HSE06-D3(BJ)//r2SCAN+rVV10 run on Ge(111) with one Br on each top Ge atom, etch step (*Ge)2GeBr2 + HF(g) → (*Ge)GeBr2F + *GeH (HF breaking the Ge-Ge back bond; once the site has reacted with 1 Br2), 1.25 nm² surface cell (remark: r2SCAN+rVV10 missed its lab check on barriers; a barrierless path may exist; a higher saddle may lie on the way; an adsorbed atom starts beneath the surface; includes the strain of a crowded layer; other bonds change too; the path was followed in a higher electronic state; the saddle covers only a later part of the step) finished: activation barrier (from the start of the path) = 1.27 eV
rev-vdW-DF2//r2SCAN+rVV10 run on (101) face of α-cristobalite (SiO2) bearing 4.9 single silanols (≡Si–OH) per square nanometre, reaction O-TaCl2(OH)2* + H2O → O-TaCl(OH)3* + HCl (co-reactant's ligand exchange; following O-H* + TaCl5 → O-TaCl4* + HCl and then O-TaCl4* + H2O → O-TaCl3(OH)* + HCl and then O-TaCl3(OH)* + H2O → O-TaCl2(OH)2* + HCl; the grafted Ta is bonded to one O and one OH of the surface), 1.63 nm² supercell (remark: r2SCAN+rVV10 missed its lab check on barriers; the saddle may be that of another motion) finished: activation barrier (from the adsorbed state) = 0.86 eV, transition-state energy (relative to the separated reactants) = 0.07 eV, reverse barrier (from the adsorbed products) = 0.03 eV, overall barrier (largest rise from any state to a later one, desorption included) = 1.37 eV
RPBE//r2SCAN+rVV10 run on otherwise H-covered Si(001)-2×1, reaction F* + H* → HF(g) (recombinative desorption) at facing atoms of two dimer rows (Si-F and Si-H), 2.36 nm² cell (remark: r2SCAN+rVV10 missed its lab check on barriers) finished: activation barrier = 3.05 eV, reverse barrier (from the adsorbed products) = 0.05 eV, overall barrier (largest rise from any state to a later one, desorption included) = 3.05 eV
rev-vdW-DF2//r2SCAN+rVV10 run on hydroxylated monoclinic HfO2(-111) surface bearing 2.3 terminal OH and 2.3 bridging OH per nm², reaction O-H* + SnCl4 → O-SnCl3* + HCl (first ligand exchange), 1.31 nm² supercell (remark: r2SCAN+rVV10 missed its lab check on barriers; a lower path may exist) finished: activation barrier (from the adsorbed state) = 1.12 eV, transition-state energy (relative to the separated reactants) = -0.59 eV, reverse barrier (from an intermediate) = 1.24 eV, overall barrier (largest rise from any state to a later one, desorption included) = 1.26 eV
RPBE//r2SCAN+rVV10 run on β-Si3N4(0001) passivated by 6.0 NH2 and 6.0 NH per nm², etch step (*N)2(*NH)SiF + HF(g) + HF(g) → (*N)(*NH)SiF2 + *NH + HF(g) (HF breaking the Si-N back bond (to *N), with a second HF as the proton's relay), 1.50 nm² surface cell (remark: r2SCAN+rVV10 missed its lab check on barriers; a barrierless path may exist; a higher saddle may lie on the way; the saddle covers only part of the step) finished: activation barrier (from the adsorbed state) = 1.86 eV, transition-state energy (relative to the separated reactants) = 0.82 eV, reverse barrier (from the adsorbed products) = 0.02 eV
HSE06-D3(BJ)//r2SCAN+rVV10 run on otherwise H-passivated C(110) diamond surface, reaction H(g) + CH3* → CH4(g) (abstraction by a radical) at a surface C atom, neighbouring C capped by H, 1.07 nm² simulation cell (remark: r2SCAN+rVV10 missed its lab check on barriers) finished: activation barrier (from the adsorbed state) = 0.99 eV, transition-state energy (relative to the separated reactants) = 0.99 eV, reverse barrier (from the adsorbed products) = 2.93 eV, overall barrier (largest rise from any state to a later one, desorption included) = 0.99 eV
HSE06-D3(BJ)//r2SCAN+rVV10 run on Si0.5Ge0.5(100)-(2×1):H (one H per dimer atom), etch step (*Ge)2(*SiH)Ge• + SF4(g) → (*Ge)2(*SiH)GeF + SF3(g) (the dangling bond taking F from SF4), 1.22 nm² surface cell (remark: this method missed its lab check on barriers; one random arrangement of the alloy; semilocal DFT tends to lower or remove radicals' barriers) finished: activation barrier (from the adsorbed state) = 0.60 eV, transition-state energy (relative to the separated reactants) = 0.23 eV, overall barrier (largest rise from any state to a later one, desorption included) = 0.60 eV
HSE06-D3(BJ)//r2SCAN+rVV10 run on bare GaP(110) surface, etch step (*P)2(*PH)GaBr → the surface without it + GaBr(g) (GaBr leaving; once the site has reacted with 1 HBr), 1.25 nm² surface cell (remark: not checked against measurements; a spin crossing wasn't calculated; a structure isn't fully relaxed; it's only for a move to another site; its electronic state is in doubt; the saddle may be that of another motion) finished: activation barrier = 3.37 eV, reverse barrier (from the adsorbed products) = 1.25 eV